Calculated properties

Mo(110)-(2×1) with 0.5 ML of O in threefold hollow sites, surface Mo atom (bonded to O and 10 Mo, and to O and C of the adsorbate; 1.1 Å below the adsorbate-free surface's top heavy atom) beside intact adsorbed butanal, at a coverage of 0.89/nm² by RPBE ΔSCF on r2SCAN+rVV10 geometries (remark: its lab check passed, but had no case like this) → Mo 3d5/2 core-electron binding energy (CEBE) from E_F on a scale anchored to one measured line 228.28 eV, ΔE_B(Mo 3d5/2) relative to the substrate line 0.39 eV